DFT results

Q: What does r2SCAN meta-GGA give for lanthanum zinc phosphide (La₄Zn₅P) in Immm, #71?
A: The E_form is -0.6 eV per atom.

Q: What does r2SCAN meta-GGA give for BaGa4O7 in Pm?
A: The E_form is -2.3 eV per atom.

Task: estimate the r2SCAN meta-GGA result for ZnSiO₃ in R3c, #161.
Answer: E_form -2.3 eV per atom
Measurements on ZnSiO3 (orthorhombic, Pbca) find a formation enthalpy of -1232 kJ/mol.

Q: What does r2SCAN meta-GGA give for TiMoAl2 in Pmmm?
A: The E_form is -0.4 eV per atom.

Q: What does r2SCAN meta-GGA give for intermetallic Cs₂PtHg in P3̄m1, #164?
A: The E_form is -0.3 eV per atom.

Q: What does r2SCAN meta-GGA give for hafnium copper silicide (Hf₂CuSi₃) in Pnma, #62?
A: The E_form is -0.5 eV per atom.

Q: What does r2SCAN+rVV10 give for copper platinum sulfide (CuPtS₂) in P4̄m2, #115?
A: The E_form is -0.4 eV per atom.

Q: What does r2SCAN+rVV10 give for ZrSn2Se6 in P-31m?
A: The E_form is -0.7 eV per atom.

Q: What does r2SCAN+rVV10 give for Zn₂ScSbN₄ in Pm, #6?
A: The E_form is -0.5 eV per atom.

Task: estimate the HSE06 hybrid DFT result for lanthanum actinium aluminum oxide (La₃AcAl₄O₁₂) in Cmmm, #65.
Answer: E_form -3.4 eV per atom

Q: What does r2SCAN meta-GGA give for lanthanum magnesium germanide (La₂Mg₃Ge₃) in Im3̄m, #229 (no spin)?
A: The E_form is -0.4 eV per atom.

Q: What does r2SCAN meta-GGA give for MoB in P-6m2?
A: The E_form is 0.1 eV per atom.
When MoB (phase not stated) is measured, the formation enthalpy is -0.455 eV/atom (298 K).

Q: What does r2SCAN meta-GGA give for InWO3 in I4mm?
A: The E_form is -1.7 eV per atom.

Task: estimate the r2SCAN meta-GGA result for CsTaS4 in Cm.
Answer: E_form -1.1 eV per atom

Q: What does HSE06+D3 give for Ti8OsCu2Te in Cmcm?
A: The E_form is -0.3 eV per atom.

Q: What does r2SCAN+rVV10 give for WO2 in P21/m?
A: The E_form is -1.9 eV per atom.
As measured, WO2 (P21/c) has a formation enthalpy of -589.5 kJ/mol (298.15 K).

Task: estimate the r2SCAN+rVV10 result for BaGa₂GeTe₅ in P1̄, #2.
Answer: E_form -0.7 eV per atom

Q: What does r2SCAN meta-GGA give for Na₂Mn₂GeO₅ in Pnma, #62?
A: The E_form is -1.9 eV per atom.

Task: estimate the r2SCAN+rVV10 result for ZrMo2O7 in P21/c (no spin).
Answer: E_form -2.5 eV per atom

Task: estimate the r2SCAN meta-GGA result for MnCr2VTe4 in P-1.
Answer: E_form -0.4 eV per atom

Q: What does r2SCAN+U+rVV10 give for VSeF2 in P-1?
A: The E_form is -2.2 eV per atom.

Task: estimate the r2SCAN+rVV10 result for bismuth gold hafnium telluride (BiAuHfTe₄) in Cm, #8.
Answer: E_form -0.5 eV per atom

Q: What does r2SCAN+U give for lithium manganese fluoride (LiMnF₄) in P2₁/c, #14?
A: The E_form is -2.9 eV per atom.

Q: What does r2SCAN meta-GGA give for intermetallic Ta₃V in C2/m, #12?
A: The E_form is 0.0 eV per atom.